First-principles data

When hexagonal ordered Ta0.75Nb0.25C [P-6m2, No. 187] is calculated with r²SCAN, the density of states within about 0.4 eV of the Fermi energy is 0.382 states/eV per atom. We ran GFN1-xTB (tight binding) on a neutral missing S atom (site 2 of 4) in orthorhombic ordered Ta0.5Nb0.5WS4 [Imm2, No. 44] (24-atom cell) and found that its density of states within about 0.4 eV of the Fermi energy is 0.364 states/eV per atom. When cubic CoCuAl [F-43m, No. 216] is calculated with GGA-PBEsol (remark: doubtful), the density of states within about 0.4 eV of the Fermi energy is 1.041 states/eV per atom, the spin polarization P close to the Fermi level is -47.04 % and the maximum local spin moment is 0.759 μB. When a Ta-on-Hf substitution (site 1 of 3) in rhombohedral Hf5Al2C3 [R-3m, No. 166] (6.67% Ta) is calculated with GGA-PBE, the density of states within about 0.4 eV of the Fermi energy is 0.280 states/eV per atom.